Relaxed structures from a DFT study of randomly placed Co atoms on Si sites in CoSi2 (Fm-3m); 5.8 per 100 lattice sites, or 9% of the Si sites, begun with parallel moments

They can include metastable forms, forms that only their symmetry keeps from distorting, and reference structures, such as a clean host or a free molecule. Many lattices were held, and may come from another functional. Learned potentials proposed many of the starting structures, and made any amorphous part.

A periodic cell (81 Co and 126 Si atoms, net moment 8.3 μB), relaxed in PBEsol with the lattice free:
207
Lattice="10.6036 -2.6504 7.9587 2.6525 13.2546 -0.0011 -5.2948 2.6478 13.2544" pbc="T T T"
Si 1.317 1.31 1.337
Si 1.325 3.984 1.313
Co 1.334 6.633 1.32
Si 1.325 9.27 1.324
Co 3.986 11.937 1.3
Co 2.643 0 2.645
Co 2.638 5.306 2.637
Co 2.677 10.628 2.63
Co 0.02 2.641 2.662
Co 5.296 7.957 2.655
Si -1.307 1.321 3.972
Co 1.327 1.316 3.961
Si 3.959 1.317 3.971
Si 1.336 3.963 3.979
Si 3.989 3.979 3.952
Si 1.33 6.635 3.964
Si 3.984 6.615 3.978
Si 6.638 6.628 3.978
Si 1.34 9.302 3.965
Si 3.968 9.282 3.985
Si 6.627 9.276 3.986
Si 1.312 11.92 3.992
Si 4 11.929 3.977
Si 6.64 11.93 3.968
Co 5.305 -0.008 5.3
Co 2.643 2.632 5.277
Co 7.955 2.643 5.307
Co 0.006 5.292 5.29
Co 5.297 5.301 5.313
Co 2.655 7.958 5.3
Co 7.944 7.969 5.329
Co 0.006 10.598 5.312
Co 5.317 10.603 5.309
Co 2.679 13.266 5.284
Si 6.633 -1.326 6.647
Si -1.33 1.315 6.638
Si 1.333 1.324 6.624
Si 3.978 1.322 6.64
Si 6.62 1.331 6.629
Si -1.32 3.979 6.632
Si 1.337 3.982 6.643
Si 3.956 3.957 6.606
Si 6.636 3.975 6.629
Si 9.275 3.993 6.626
Si -1.305 6.641 6.639
Si 1.32 6.619 6.614
Si 3.957 6.628 6.632
Si 6.618 6.636 6.64
Si 9.288 6.625 6.627
Si 1.33 9.28 6.643
Si 4.008 9.272 6.628
Co 6.622 9.274 6.638
Si 9.291 9.289 6.618
Si 3.959 11.915 6.643
Si 6.632 11.921 6.63
Si 1.347 11.953 6.611
Si 9.3 1.346 6.657
Co 7.94 10.575 7.939
Co 10.589 -2.628 7.962
Co 2.652 -0.01 7.955
Co 7.946 0.014 7.954
Co 0.002 2.647 7.952
Co 5.295 2.662 7.958
Co 10.625 2.669 7.967
Co 2.658 5.305 7.965
Co 7.949 5.323 7.965
Co 0.014 7.966 7.965
Co 5.315 7.956 7.96
Co 10.613 7.954 7.952
Co 2.646 10.591 7.957
Co -0.007 13.248 7.961
Si 9.262 -1.315 9.272
Si -1.301 1.311 9.284
Si 1.331 1.324 9.269
Si 3.961 1.334 9.295
Si 6.622 1.33 9.288
Si 9.288 1.306 9.288
Si -1.347 3.959 9.284
Si 1.324 3.972 9.294
Si 3.97 3.969 9.284
Si 6.633 3.988 9.281
Si 9.298 3.969 9.273
Si -1.312 6.601 9.287
Si 1.328 6.647 9.27
Si 4.002 6.633 9.275
Co 6.636 6.64 9.268
Si 9.273 6.638 9.279
Si -1.306 9.262 9.277
Co 1.333 9.28 9.28
Si 3.957 9.278 9.277
Si 6.611 9.277 9.283
Si 9.297 9.29 9.29
Si 11.949 9.291 9.28
Si -1.342 11.927 9.282
Si 1.326 11.917 9.269
Si 3.987 11.931 9.291
Si 6.644 11.927 9.277
Si 9.266 11.914 9.267
Co 5.296 -0.004 10.61
Co -2.662 2.631 10.621
Co 2.637 2.668 10.631
Co 7.964 2.659 10.6
Co 0.022 5.286 10.618
Co 5.314 5.319 10.589
Co 10.612 5.293 10.591
Co -2.639 7.945 10.611
Co 7.945 7.938 10.589
Co 2.641 7.959 10.593
Co 0.009 10.591 10.587
Co 5.295 10.605 10.607
Co 10.612 10.602 10.613
Co 2.664 13.242 10.616
Si 1.317 1.317 11.932
Si 3.985 1.33 11.945
Si 6.628 1.329 11.938
Si 9.269 1.331 11.923
Si -3.97 3.957 11.938
Si -1.299 3.962 11.93
Si 3.984 4.005 11.92
Si 6.619 3.964 11.936
Si 9.278 3.984 11.944
Si -1.325 6.621 11.929
Si 1.346 6.605 11.935
Si 3.968 6.642 11.932
Si 6.629 6.625 11.92
Si 9.308 6.626 11.927
Si -1.317 9.283 11.932
Si 1.329 9.275 11.92
Si 3.991 9.284 11.932
Si 6.649 9.283 11.932
Si 9.269 9.265 11.922
Si -1.301 11.919 11.925
Si 1.341 11.928 11.937
Co 3.98 11.931 11.93
Si 6.606 11.927 11.932
Si 9.277 11.929 11.935
Si 1.307 14.574 11.93
Co 1.319 3.968 11.964
Co -1.33 14.568 11.951
Co 7.957 5.306 13.246
Co 2.674 10.615 13.243
Co 0.008 13.241 13.247
Co 7.965 -0.005 13.261
Co -0.013 2.621 13.254
Co 5.293 2.66 13.269
Co -2.638 5.288 13.261
Co 2.658 5.3 13.25
Co 0.011 7.944 13.253
Co 5.313 7.959 13.253
Co -2.646 10.598 13.259
Co 7.956 10.609 13.266
Co 5.288 13.246 13.26
Si 1.313 1.35 14.586
Si 3.969 1.311 14.589
Si 6.63 1.32 14.577
Si -1.293 3.957 14.572
Co 1.337 3.957 14.563
Si 3.961 3.989 14.577
Si 6.637 3.98 14.582
Si -1.311 6.622 14.584
Si 1.353 6.615 14.583
Si 3.983 6.622 14.565
Si 6.632 6.616 14.577
Si 9.256 6.634 14.592
Si -1.323 9.278 14.58
Si 1.347 9.292 14.566
Si 3.974 9.274 14.586
Si 6.639 9.269 14.594
Si 9.283 9.271 14.574
Si -1.3 11.94 14.575
Si 1.333 11.929 14.584
Si 3.995 11.908 14.586
Si 6.637 11.931 14.584
Si 9.269 11.944 14.604
Si 1.308 14.569 14.584
Co 5.284 0.012 15.929
Co 2.649 2.658 15.899
Co 7.958 2.653 15.908
Co 0.028 5.272 15.884
Co 5.298 5.295 15.919
Co 2.658 7.948 15.912
Co 7.945 7.96 15.935
Co 5.327 10.578 15.924
Co 2.67 13.258 15.913
Si 1.359 1.321 17.24
Co 3.957 1.339 17.223
Si 6.623 1.331 17.224
Si 1.329 3.975 17.221
Si 3.987 3.953 17.243
Si 6.641 3.98 17.243
Si 1.326 6.629 17.242
Si 3.974 6.622 17.242
Si 6.633 6.632 17.242
Si 3.983 11.916 17.224
Si 6.633 11.921 17.232
Si 9.29 11.933 17.244
Si 3.978 9.288 17.25
Co 6.656 9.296 17.259
Co 5.291 2.624 18.549
Co 5.323 13.254 18.546
Co 5.321 7.968 18.553
Co 7.976 10.619 18.578
Si 3.974 1.329 19.883
Si 6.617 3.943 19.869
Si 6.633 6.62 19.895
Si 6.648 9.279 19.87
Si 6.648 11.942 19.9
